Computed values

Q: What does PBE0-D3(BJ)//ωB97X-D3(BJ) give for gaseous SFCl (name: chlorofluorosulfur)?
A: The adiabatic ionization energy is 9.54 eV.

Q: What does r2SCAN+rVV10 give for the reaction [C8H17S]* + MoO2Cl2 → Cl* + [C8H17S]MoO2Cl at a full inhibitor layer of 1-octanethiol (bound by OctSH + OH* → C8H17S* + H2O; 4.5 per nm²), less one molecule per cell, on a-Al$_2$O$_3$ with a surface OH coverage of 7.2 per nm² (1.11 nm² cell) (remark: not checked against measurements; one patch of a glass that a learned potential made; the slab has a lower form)?
A: The reaction energy (from the separated reactants to the adsorbed products) is -0.92 eV and the reaction energy (from the separated reactants to the separated products) is 0.37 eV.

Q: What does r2SCAN meta-GGA give for C on O's site next to interstitial H in monoclinic HfO2 (P21/c) (on the O site with 3 Hf neighbours at a mean 2.08 Å, net spin 0 μB at charge +1 and 1 μB at charge 0) (remark: it has rearranged away from the named sites; a lower electronic state was found; one charge is never the lowest (negative U); the carrier changes its orbital on the way; one vibration describes it poorly; the host also self-traps holes; such barriers missed their lab check, and real ones can be far lower)?
A: The classical capture barrier from the configuration-coordinate curves (hole capture at charge 0) is 0.03 eV.

Q: What does transition-state theory on HSE06-D3(BJ)//r2SCAN+rVV10 with a ωB97M-V cluster correction give for the etch step (*Si)2(*SiCl)SiCl + HF(g) → (*Si)2(*SiCl)SiF + HCl(g) (HF replacing Cl) on Si(100)-(2×1), with one Cl on each dimer atom (1.18 nm² cell) (remark: r2SCAN+rVV10 missed its lab check on barriers)?
A: The log10 of the rate of crossing the barrier in s⁻¹ (from the gas at 1 Torr, per free site, 25 °C) is -14.7, the log10 of the rate of crossing the barrier in s⁻¹ (from the gas at 1 Torr, per free site, 250 °C) is -7.1, the log10 of the rate of crossing the barrier in s⁻¹ (from the gas at 1 Torr, per free site, 600 °C) is -3.0 and the log10 of the rate constant of crossing the barrier in s⁻¹ (from the adsorbed state, 25 °C) is -8.4.

Task: estimate the rev-vdW-DF2 result for the band of the bend of OH bonded to Si (mixed with the Si-O stretch of OH bonded to Si; one mode per cell) at the reacting site after the step O-H* + O-SiCl3* → (O)2SiCl2* + HCl (earlier: SiCl4 binds at O-H and loses Cl as HCl) on amorphous SiO2 with 4.1 OH per nm² (1.5 nm² cell) (remark: not checked against measurements; one small patch, and a learned potential made the glass; the product may have lower forms).
Answer: infrared intensity (per cell, field normal to the surface) 7.0 km/mol

Q: What does transition-state theory on rev-vdW-DF2 on r2SCAN+rVV10 geometries give for one HCl molecule in fluorosilicate glass (SiOF) with 7 atomic percent fluorine (model composition Si$_{36}$F$_8$O$_{68}$) (remark: not checked against measurements; the glass is a bond-switching model; uncertain by an order of magnitude or more; a real film may be far more permeable)?
A: The log10 of the permeability in mol/(m s Pa) (dilute gas, 200 °C, median over 5 cells) is -23.0, the log10 of the permeability in mol/(m s Pa) (dilute gas, 400 °C, median over 5 cells) is -20.6 and the log10 of the permeability in mol/(m s Pa) (dilute gas, 900 °C, median over 5 cells) is -18.0.

Q: What does rev-vdW-DF2 give for I atom transfer from adsorbed MoO$_2$I$_2$ to the Si-terminated (112) surface of tetragonal MoSi$_2$, leaving MoO$_2$I* (remark: the barrier may be too low, as DFT didn't follow the whole path)?
A: The Mo-I distance in the transition state (breaking bond) is 3.39 Å, the magnitude of the transition state's imaginary frequency (rigid slab) is 30 cm-1, the net Bader charge on the adsorbate in the transition state is -2.55 e and the zero-point correction to the forward barrier is -0.01 eV.

Q: What does LAK on r2SCAN geometries give for a Zn atom (bonded to 4 O at 1.88 to 2.23 Å) in am-InGaZnO$_4$ (defect-free, quenched sample 4) (remark: such values missed their lab check; a learned potential made the glass)?
A: The quadrupole coupling C_Q of ⁶⁷Zn is 24.5 MHz.

Q: What does LC-ωPBE-D3(BJ)/SMD//B3LYP-D4 give for the wet-etch step in which HCl in water breaks the W-O bond of the WO$_3$ cluster model WO$_2$(OH)-OWO$_2$OH (3 further explicit waters, etchant at 1 mol/L, its parts already together, a path on which the metal first binds the new group) (remark: this method missed its lab check; the change with temperature is unreliable; rough, as its top isn't a saddle; the metal has fewer neighbors than in many solids, so may react far more easily than its film; the metal may hold too few waters; ωB97M-V's barriers on metals are below measured ones; forms with a further bridge, which can be much lower, were left out)?
A: The log10 of the Eyring rate per bond in s⁻¹ (80 °C, 1 mol/L of preassociated etchant) is 4.9.

Task: estimate the DFT (PBEsol) result for the L10 TiAl(101) / 7 atomic planes of Ta-terminated rock-salt TaN(111) / L10 TiAl(101) junction (listed from the bottom up, matched at 8:13:8 surface cells, strained by up to 1.2%, each crystal's close-packed rows turned from the last one's by 14° then 14°, the two leads aligned) (remark: the same calculation in r2SCAN missed its lab check; an idealized interface).
Answer: work of adhesion (between the TaN and the upper TiAl) 4.50 J/m²

Q: What does r2SCAN meta-GGA give for an O atom (of a hydroxyl; neighbours In at 2.11 Å (which has 6 O), Zn at 2.17 Å (5 O), In at 2.27 Å (6 O); H at 1.003 Å; 1.0 Å from the defect) at interstitial H (charge -1; as a hydroxyl; nearest metals In at 2.6 Å, In at 2.8 Å, Zn at 2.8 Å, In at 2.9 Å and Zn at 3.0 Å) in amorphous indium gallium zinc oxide with an atomic ratio of In:Ga:Zn = 4:2:3 (remark: not checked against measurements; a learned potential made the glass; it may ionize in a larger cell; metals trap two of the electrons, and in HSE06 such forms are almost never as stable as charge +1; without the cell's charged background, about 0.2 eV higher per unit of positive charge; with the core hole its sign may differ)?
A: The initial-state O 1s binding-energy shift (relative to its element's mean in the defect-free film) is 0.06 eV and the initial-state O 1s binding-energy shift (relative to the same atom without the defect) is 0.45 eV.

Task: estimate the r2SCAN+rVV10 result for the reaction Al-O + NH3 → Al-NH2 + H-O of one molecule with one Al-O bond in Zr$_2$Al$_2$O$_7$ in non-crystalline form (at one 1.96 Å bond picked as typical, with the attacked Al bonded to 5 O, and the leaving O to 1 Al and 2 Zr at angles of 102° and 139° to the bond, in the product) (remark: a learned potential made the glass; other bonds change too; the attacked bond doesn't fully break).
Answer: Bader charge of the attacked Al 2.50 e, Bader charge of the leaving O -1.40 e, Bader charge of the molecule's N -1.64 e and Bader charge of the transferred H 0.65 e

Task: estimate the scalar-relativistic r2SCAN result for a neutral N atom interacting with a neutral Te atom in vacuum (lowest electronic state found, positive if the Te end is positive).
Answer: dipole moment (0.15 Å apart) -1.46 D, dipole moment (0.2 Å apart) -1.86 D, dipole moment (0.25 Å apart) -2.35 D, dipole moment (0.3 Å apart) -2.75 D, dipole moment (0.35 Å apart) -3.51 D and dipole moment (0.4 Å apart) 2.32 D

Q: What does LAK on r2SCAN geometries give for an In atom (bonded to 5 O; 3.02 Å from the defect) at interstitial H (charge -1; as H on metal; nearest metals Ga at 1.7 Å, In at 2.1 Å, In at 2.4 Å, Zn at 2.8 Å and In at 3.0 Å) in amorphous indium gallium zinc oxide with an atomic ratio of In:Ga:Zn = 1:2:1 (remark: such values missed their lab check, which had only other elements; a learned potential made the glass; usually not the lowest form at this charge; includes a lasting rearrangement of the glass)?
A: The quadrupole coupling C_Q of ¹¹⁵In is 275 MHz.

Q: What does B2GP-PLYP-D3(BJ)//ωB97X-D3(BJ) give for the gas-phase dissociation CoCp(CO)(NH3) → CoCp(CO) + NH3 (remark: not checked against measurements; the double hybrid and the other functionals disagree; a ground state's spin is unsure; spin-contaminated)?
A: The bond dissociation energy at 0 K is -0.16 eV.

Task: estimate the optB88-vdW//rev-vdW-DF2 result for *CH$_3$CH → *CH$_3$C + *H on the Al/Ni-terminated NiAl(110) facet (remark: not checked against measurements).
Answer: reaction energy (each species adsorbed separately) -0.32 eV

Q: What does RPA@PBEsol//r2SCAN+rVV10 give for the reaction HBr(g) → HBr(surface, split or whole) on pristine InP(110) after adsorption of 4.1 HBr/nm² (1.47 nm² cell) (remark: r2SCAN+rVV10 missed its lab check on metals)?
A: The mean reaction energy (from zero up to this coverage) is -1.74 eV.

Task: estimate the HISS result for the point defect $\mathrm{Cu_{In}}$ in bixbyite indium oxide (Ia$\bar{3}$) (on the In site with 6 O neighbours at a mean 2.19 Å, net spin 2 μB at charge 0 and 1 μB at charge -1, in a metastable form at charge 0) (remark: the host also self-traps holes; from an extrapolated curve; such barriers missed their lab check, and real ones can be far lower).
Answer: classical capture barrier from the configuration-coordinate curves (hole capture at charge -1) 0.08 eV

Q: What does RPBE//rev-vdW-DF2 give for *CH$_2$CH → *C$_2$H$_2$ + *H on the Al/Ir-terminated IrAl(110) facet?
A: The activation barrier from the adsorbed reactant is 0.58 eV.

Q: What does transition-state theory on rev-vdW-DF2//r2SCAN+rVV10 (no better than guessing on published processes) give for the initial uptake of bis(ethylcyclopentadienyl)ruthenium after the inhibitor pyrrole (100 Pa; a layer with a one-molecule gap in each cell wherever it stays) on uncovered Cu(111) compared with a SiOCH surrogate, methylated amorphous SiO$_2$ carrying 2.8 Si-bound CH$_3$ and 1.4 OH per nm² (precursor at 10 Pa) (remark: this method missed its lab check on sticking probabilities; first steps on ideal surfaces, not a film's selectivity; one patch of a glass that a learned potential made; the limits are for a further step that takes 1 s or no time; the slab may have a lower form; this approach missed its lab check on selectivity; uptake on Cu(111) is rough; uptake on SiOCH may be too high)?
A: The lower limit of log10 of the uptake rate on Cu(111) over that on SiOCH (150 °C) is 12.1, the lower limit of log10 of the uptake rate on Cu(111) over that on SiOCH (250 °C) is 11.2, the lower limit of log10 of the uptake rate on Cu(111) over that on SiOCH (350 °C) is 8.9, the upper limit of log10 of the uptake rate on Cu(111) over that on SiOCH (150 °C) is 17.2, the upper limit of log10 of the uptake rate on Cu(111) over that on SiOCH (250 °C) is 13.0 and the upper limit of log10 of the uptake rate on Cu(111) over that on SiOCH (350 °C) is 10.4.

Q: What does ωB97X-D3(BJ) give for gaseous Ta(NEt2)3⁺ (doublet, cation of: tris(diethylamido)tantalum)?
A: The zero-point energy is 11.467 eV.

Task: estimate the PBE0-D3(BJ)//ωB97X-D3(BJ) result for gaseous Ni(NH3) (name: amminenickel) (remark: not checked against measurements; an electronic state is unsure).
Answer: anion vertical detachment energy (the anion is in loosely held pieces) 1.23 eV

Task: estimate the LAK on r2SCAN geometries result for an O atom (neighbours Zn at 1.90 Å (which has 4 O), Zn at 1.99 Å (4 O), Zn at 2.01 Å (4 O), Zn at 2.05 Å (4 O); 2.31 Å from the defect) at interstitial H (charge -1; as H on metal; nearest metals Zn at 1.8 Å, In at 1.9 Å, Zn at 2.0 Å, Zn at 3.0 Å and In at 3.1 Å) in amorphous indium zinc oxide with an atomic In:Zn ratio of 1:1 (remark: such values missed their lab check; a learned potential made the glass; it may ionize in a larger cell; usually not the lowest form at this charge; the sign means little, as η is near 1).
Answer: quadrupole coupling C_Q of ¹⁷O -2.30 MHz and field-gradient asymmetry η 0.91

Task: estimate the r2SCAN+rVV10 result for the reaction B2H6 → B2H5* + H* on clean p(2×2)-reconstructed Si$_{0.5}$Ge$_{0.5}$(100) surface with asymmetric dimers (1.22 nm² cell) (remark: one random arrangement of the alloy; other bonds change too).
Answer: length of the new B-Ge bond in the product 2.06 Å and length of the new H-Si bond in the product 1.50 Å